| formula | case | functional | remark | ΔE for removal of neutral F to infinity (all atoms frozen) [eV] |
|---|---|---|---|---|
| clean Si(100)-p(2×2) buckled-dimer surface after addition of 8.5 F atoms per nm² | recoil ejection of F from the surface, kick along the outward normal to the F atom, which has 1 F-Si bond to the surface and is outermost, 1.18 nm² cell at 0 K | PBEsol on r2SCAN geometries | the same calculation in r2SCAN missed its lab check on differences between elements' cohesive energies | 6.08 |